Simulation summary

transition-state theory on ωB97M-V//r²SCAN+rVV10 run on amorphous Si3N4 surface with 4.3 NH2 nm⁻² and 4.3 NH nm⁻², bis(ethylcyclopentadienyl)ruthenium adsorbed, slab cell with a surface area of 1.16 nm² (remark: not checked against measurements; crowded by its periodic images; one patch of a glass that a learned potential made; the slab has a lower form) finished: molecular desorption activation energy from the local Arrhenius slope at 250 °C = 0.93 eV, log10(k_des/s⁻¹) for molecular desorption at 150 °C = 6.5, log10(k_des/s⁻¹) for molecular desorption at 250 °C = 8.6, log10(k_des/s⁻¹) for molecular desorption at 350 °C = 10.0, log10(k_des/s⁻¹) for molecular desorption at 450 °C = 11.1
HSE06 run on O vacancy with added F near the amorphous HfO2/amorphous InGaZn4O7 interface, 0.1 Å into the a-InGaZn4O7 from interface 2 (remark: one site in one model; a lower structure may be missing; not checked against measurements) finished: energy to release F to an interstitial site 4.1 Å into amorphous HfO2, Fermi level at the VBM of amorphous InGaZn4O7 = -1.87 eV, F binding energy relative to interstitial F 4.1 Å into a-HfO2, positive if bound, E_F at midgap of a-InGaZn4O7 = 0.61 eV, binding energy (positive if bound) relative to interstitial F 4.1 Å into the amorphous HfO2, Fermi level at the CBM of amorphous InGaZn4O7 = 1.20 eV
rev-vdW-DF2 run on SiI3 surface species on an MoSi2(112) slab (tetragonal, Si-terminated) finished: shortest bond from adsorbate Si to surface Si = 2.35 Å, length of the longest I-Si bond within the adsorbed species = 2.49 Å
LAK on r²SCAN geometries run on amorphous multicomponent oxide with In, Ga and Zn cations in a mole ratio of 2:3:1, O atom (bonded to 3 In and 1 Ga; 2.89 Å from the defect) at interstitial H (charge +1; as a hydroxyl; nearest metals Ga at 2.4 Å, Ga at 2.7 Å, In at 2.7 Å, Zn at 2.8 Å and Ga at 2.9 Å) (remark: such values missed their lab check; a learned potential made the glass) finished: ¹⁷O C_Q = -3.21 MHz
HSE06 ΔSCF run on SiO2-covered Si(001) (model #3), Si atom (bonded to 2 O at 1.65 Å and 2 Si at 2.31 to 2.37 Å; 0.6 Å into the amorphous SiO2 from the interface) in a stack (remark: atoms' shifts narrowly missed their lab check; one small model of the interface; the frozen core made Si's shifts 12% too large in test molecules; includes this model's interface dipole) finished: Si 2p binding energy shift relative to the average inside the Si layer = 1.82 eV
ωB97M-V//ωB97X-D3(BJ) run on bond cleavage in isolated Si(SiCl3)Cl2⁻ giving SiCl2 + SiCl3⁻ (remark: not checked against measurements) finished: energy of dissociation at 0 K = 1.61 eV
r²SCAN run on wurtzite-structure Al0.67Sc0.33N with 16.7% of its cation sites occupied by Ga, (0001) monodomain film, in-plane biaxial strain +1%, a single quasi-random Al24Sc16Ga8N48 configuration (remark: the same calculation in r2SCAN+rVV10 missed its lab check) finished: piezoelectric modulus d33,f of a laterally clamped film along the surface normal = 13.19 pm/V
r²SCAN-D4//ωB97X-D3(BJ) run on dissociative ionization of gas-phase TiClI by electron impact to give TiI⁺ + Cl + 2e⁻ (remark: not checked against measurements) finished: minimum energy thermochemically required for the reaction at 0 K = 11.87 eV
transition-state theory on HSE06-D3(BJ)//r²SCAN+rVV10 run on amorphous Ta2O5 with 4.7 OH per 100 Å² of surface, tetrakis(dimethylamido)hafnium adsorbed on a full inhibitor layer of bis(dimethylamino)dimethylsilane (bound by SiMe2(NMe2)2 + H* → SiC4H12N* + C2H7N; 3.1 per nm²), less one molecule per cell,, slab cell with a surface area of 1.27 nm² (remark: not checked against measurements; one patch of a glass that a learned potential made; the slab has a lower form; with estimated vibrations) finished: molecular desorption activation energy from the local Arrhenius slope at 250 °C = 0.84 eV, log10(k_des/s⁻¹) for molecular desorption at 150 °C = 9.0, log10(k_des/s⁻¹) for molecular desorption at 250 °C = 11.0, log10(k_des/s⁻¹) for molecular desorption at 350 °C = 12.2
r²SCAN run on NiAl in Pm-3m, No. 221, under [211] uniaxial tensile stress finished: σ_true at 15% tensile strain = 15.5 GPa, σ_true at 17.5% tensile strain = 16.5 GPa, σ_true at 18.1% tensile strain = 16.6 GPa, σ_true at 18.8% tensile strain = 16.6 GPa, σ_true at 20% tensile strain = 16.8 GPa, σ_true at 21.3% tensile strain = 16.8 GPa
binary-encounter-Bethe (BEB) theory on Hartree-Fock orbitals with an ωB97M-V threshold run on gaseous SeHEt, name: ethylhydridoselenium (remark: not checked against measurements) finished: electron-impact total ionization cross section (TICS) at 70 eV = 10.2 Å², electron-impact total ionization cross section (TICS) at 100 eV = 9.66 Å², electron-impact total ionization cross section (TICS) at 200 eV = 7.36 Å², electron-impact total ionization cross section (TICS) at 500 eV = 4.19 Å², electron-impact total ionization cross section (TICS) at 1000 eV = 2.50 Å²
LDA run on Be/Ge co-substituted wurtzite AlN with cation-site fractions of 16.7% Be and 16.7% Ge, zero external stress, random alloy modelled by one Al32Be8Ge8N48 SQS finished: low-frequency dielectric constant for E ⊥ c, clamped cell = 8.97, clamped static relative permittivity along the c axis = 10.32
TASK on r²SCAN geometries run on Ga-doped ZnO (P63mc, 6.25% of Zn sites substituted, 2.6×10²¹ cm⁻³), neutral dopants in a periodic supercell, undoped r2SCAN lattice parameters, without SOC (remark: not checked against measurements) finished: Fermi energy measured from the bottom of the conduction band in the dopant-free host with as many added electrons and a uniform neutralizing background = 1.741 eV
r²SCAN run on SiO2 on Si0.75Ge0.25(001) coherently strained to Si, Si dangling bond (backed by two Si and one Ge, a model of the Pb1 centre) near the interface, Si0.75Ge0.25 side of interface 1, d = 1.0 Å (remark: one site in one model; one charge is only metastable; the same calculation in HSE06 failed its lab check on Si and SiC) finished: E(+1/0) − E_V, with E_V of Si0.75Ge0.25 = -0.34 eV
transition-state theory on r²SCAN+rVV10 run on clean Si(001)-(2×1) surface, ε_xx = ε_yy = −1.5%, reaction Sb (second layer) + Si (top layer) → Sb (top layer) + Si (second layer) (direct exchange between the top two layers; the two bonded atoms swap places directly, with no adatom or vacancy to help), lateral cell area of 2.29 nm² (remark: not checked against measurements) finished: decadic logarithm of the kinetic constant for passing over the barrier, k in s⁻¹, at 400 °C = 8.4, decadic logarithm of the kinetic constant for passing over the barrier, k in s⁻¹, at 600 °C = 9.6, decadic logarithm of the kinetic constant for passing over the barrier, k in s⁻¹, at 800 °C = 10.3, decadic logarithm of the kinetic constant for passing over the barrier, k in s⁻¹, at 1000 °C = 10.7
rev-vdW-DF2 run on CCHC surface species on C54-TiSi2(131) with Si and Ti in the outermost layer (axis lengths a < b < c) finished: net adsorbate charge (Bader partitioning of the electron density) = -2.84 e, adsorption-induced work function change at a coverage of one adsorbate per 1.11 nm² = 0.12 eV, highest harmonic vibrational frequency of the adsorbate = 2906 cm-1
r²SCAN ΔSCF on r²SCAN+rVV10 geometries run on bare Ir(111), C atom (in C10H8Ru; bonded to H, 2 C and Ru; C-C 1.42 to 1.43 Å, C-Ru 2.18 Å; one of 4 alike) of reacted RuCp2 (split into C10H8Ru (on Ir) and 2 × H (on Ir)), coverage 0.98 per nm² (remark: its lab check passed, but had no case like this; other products may be lower; a charge-transfer final state, so the main line may lie higher) finished: C 1s BE (vs. E_F, one-point calibration to experiment) = 285.10 eV
r²SCAN run on 4H-SiC, Be-for-C substitution (BeC), 4H, C k site, +4 charge state, off-center Be, resembling a vacancy–interstitial pair finished: interatomic distance from Be to each of its 3 nearest C among the neighbours of Be and of its original site = 1.83 Å, Be–C bond-stretching force constant k (3 closest C among the neighbours of Be and of its original site) = 4.6 eV/Å², interatomic distance from Be to each of its 3 nearest Si among the neighbours of Be and of its original site = 2.32 Å, Be–Si bond-stretching force constant k (3 closest Si among the neighbours of Be and of its original site) = 4.8 eV/Å², Be–Si distance (4th to 5th nearest Si among the neighbors of Be and of its initial site) = 2.32 Å, stretching constant k(Be–Si) for the 4th–5th nearest Si among atoms neighboring Be or its starting site = 3.7 eV/Å²
r²SCAN run on InGaZnO4 in P2/m, No. 10, interstitial F (F(i)), ordered cations, spin moment of 1 μB in the 0 charge state and 0 μB in the -1 charge state (remark: such energies were too low in their lab check) finished: E_em^vert (e⁻ capture, initial q = 0) = 0.12 eV, vertical hole photoionization energy of the defect in charge state 0 = 1.67 eV
rev-vdW-DF2 run on dissociation of adsorbed BH3 into adsorbed BH2 and H on B-precovered Mo(110) (23.2 B atoms per nm²), lateral cell area: 1.12 nm² (remark: this method missed its lab check on clean surfaces' barriers; an adsorbed state may be short-lived) finished: reverse barrier height, E_b,rev, from products at infinite separation on the surface = 0.47 eV
ωB97M-V//ωB97X-D3(BJ) run on the gas-phase dissociation YH2(OH)⁺ (rearranged) → YH(OH) + H⁺ (remark: not checked against measurements) finished: energy of dissociation at 0 K = 9.39 eV
ωB97X-D3(BJ) run on the gas-phase ligand exchange Rh(CH2CHCH2)3 + SiCl4 → Rh(CH2CHCH2)2Cl + SiCl3CH2CHCH2 finished: activation entropy at 298 K and 1 bar relative to the separated reactants on the singlet surface = -181.6 J/(mol K), zero-point energy correction to the activation enthalpy from separated reactants (singlet pathway) = 2.8 kJ/mol
LAK on r²SCAN geometries run on amorphous multicomponent oxide with In, Ga and Zn cations in a mole ratio of 1:3:2, Ga atom (bonded to 4 O at 1.81 to 1.86 Å), quenched, defect-free, sample ID 4 (remark: such values missed their lab check; a learned potential made the glass) finished: ⁷¹Ga quadrupolar coupling constant C_Q = 16.1 MHz
HSE06-D3(BJ)//r²SCAN+rVV10 with a CCSD(T) cluster correction run on otherwise chlorine-terminated Si(001) 2x1 surface, reaction Si2H6(g) → SiH3* + SiH3* (dissociative adsorption) at the two atoms of one dimer (bare Si and bare Si), lateral cell area of 2.36 nm² (remark: r2SCAN+rVV10 missed its lab check on barriers) finished: surface reaction barrier from the adsorbed reactant, E_act = 0.49 eV, transition-state energy relative to the separated reactants = -0.18 eV, reverse activation energy = 2.59 eV, overall energy barrier (largest rise from any state to a later one) = 0.49 eV
r²SCAN+rVV10 run on H-passivated GaN(0001) (2×2) surface with N adatoms, neutral Mg atom on Ga's site, lateral cell area of 1.05 nm² (remark: this method missed its lab check; includes a rearrangement of the surface; other bonds change too; the polar slab has an unscreened field) finished: segregation energy from the fifth atomic layer to the top atomic layer (a covered site) (negative if favourable) = -0.37 eV
r²SCAN+rVV10 run on TiN (100), bare, inhibitor layer of diethyl disulfide (bound by Et2S2 → 2 C2H5S*), slab cell with a surface area of 1.78 nm² (remark: this method missed its lab check on layers' densities and losses; its electronic state is in doubt) finished: coverage at saturation, defined by site exhaustion or by further molecules gaining over 1.3 eV less than the first = 2.8 molecules per nm²
rev-vdW-DF2 run on hydroxylated α-Al2O3(0001) surface with 15.3 bridging OH groups per nm², band of the antisymmetric C-H stretch of CH3 bonded to Si (4 modes per cell) at the reacting site after the step O-H* + SiMe2(NMe2)2 → O-SiMe2(NMe2)* + HNMe2, A_cell = 1.4 nm² (remark: not checked against measurements; the product may have lower forms) finished: per-cell infrared absorption intensity for light polarized normal to the surface = 4.5 km/mol
r²SCAN run on normal spinel MgAl2O4, As-for-Al substitution (AsAl) finished: arsenic Bader net charge at a total defect charge of +2 = 2.89 e, arsenic Bader net charge at a total defect charge of 0 = 1.69 e, arsenic Bader net charge at a total defect charge of -2 = 0.46 e, arsenic Bader net charge at a total defect charge of -3 = -0.20 e, arsenic Bader net charge at a total defect charge of -4 = -0.85 e
LAK on r²SCAN geometries run on In2O3 in the amorphous state, In atom (neighbours O at 2.12, 2.15, 2.17, 2.17, 2.18 and 2.20 Å; nearest metal In at 3.15 Å; 2.85 Å from the defect) at interstitial H (charge +1; as a hydroxyl; nearest metals In at 2.5 Å, In at 2.6 Å, In at 2.7 Å, In at 2.7 Å and In at 2.7 Å) (remark: such values missed their lab check, which had only other elements; a learned potential made the glass) finished: indium-115 quadrupolar coupling C_Q = -101 MHz, asymmetry parameter η of the electric field gradient tensor = 0.45
RPBE on r²SCAN+rVV10 geometries run on shorted Hf0.5Zr0.5O2-based FeCAP (Pca21 phase, (001) orientation) with CoSi2(001) electrodes terminated by silicon, 8 cation planes thick, ordered alloy, fluorite-type CoSi2 strained to fit the film, abrupt single-domain model, polarization counted from cubic fluorite, with 1 O removed for each outermost cation at its top interface, polarized away from the top interface (remark: the same calculation in HSE06 missed its lab check; the electrode is strained by up to 5.1%) finished: n-type SBH (polarization away from the interface) = 1.37 eV, electron barrier Φ_e at the interface with positive bound polarization charge = 1.38 eV, hole Schottky barrier height with polarization pointing away from the interface = 2.78 eV, hole barrier height for polarization directed toward the interface = 2.77 eV
r²SCAN+rVV10 run on polar orthorhombic (Pca21) Hf0.5Zr0.5O2 with Ga on 9.38% of the cation sites and V on 9.38% of the cation sites, zero external stress, random alloy modelled by one Hf13Zr13Ga3V3O64 SQS finished: crystal density = 7.644 g/cm³, ω_eff of the polar phonons = 258 cm-1
rev-vdW-DF2//r²SCAN+rVV10 run on AlCl3 adsorbed on bare GaN(10-10), coverage 1.01 per nm², intact (remark: not checked against measurements; at best metastable, as a reacted form is lower in r2SCAN+rVV10) finished: adsorption energy using one-half the total energy of free Al2Cl6 as the zero = -2.49 eV